First-principles data

crystal; symmetry; case; theory; remark; isotropic hyperfine parameter a for ⁴⁷Ti [MHz]
zinc-blende GaAs; F4̄3m, cubic; titanium interstitial, charge +2, spin 1, about C3v symmetry, nucleus: Ti with 4 Ga at 2.66 to 2.71 Å and 6 As at 2.79 to 2.87 Å, part of the defect and with the most spin; PBEsol on HSE06 geometries; "transition-metal guests' couplings missed their lab check; much of the isotropic part may be the PAW potential's error; the orbital term is left out, and may be large"; 17.2